Simulation summary

r2SCAN gives a neutral Ta vacancy in TaO2 [I41/a] (Ta-rich) a defect formation energy of 0.85 eV.
r2SCAN+rVV10 gives a neutral As vacancy in In2AsP [P-4m2] (As-rich) a defect formation energy of 2.87 eV.
r2SCAN gives a neutral vacant Co site in Co$_{9}$YSi$_{2}$ [I4$_{1}$/amd] (32i, frac. coords. 0.12 0.04 0.19, μ_Co at the Co-rich limit) a defect formation energy of 1.39 eV.
r2SCAN predicts that a neutral vacant Ni site in Ni$_{12}$Zr$_{2}$P$_{7}$ [P$\bar{6}$] (nickel-rich environment, crystallographic site 3k at (x, y, z) = (0.54, 0.11, 0.5)) has a defect formation energy of 0.53 eV.